[r²SCAN+rVV10] adsorbed HF on θ-phase TaN(0001) with every next-layer N site taken by NH, coverage 1.12 per nm², intact (remark: an idealized termination): shortest bond from adsorbate H to surface Ta = 2.68 Å, shortest hydrogen bond (F-H···N, from the adsorbate's H to the acceptor) = 2.23 Å, largest change in F-H bond length on adsorption = 0.025 Å